- SrZrN2 in R-3m, rhombohedral: HSE06 computed VBM–CBM gap 1.17 eV
- Cs2SrSnO4 in I-4: HSE06 computed VBM–CBM gap 4.25 eV
- C3H13Cl2N3OPt in P-1, triclinic: HSE06 computed VBM–CBM gap 3.41 eV
- TlCrP2Se7 in C2: HSE06 computed VBM–CBM gap 2.16 eV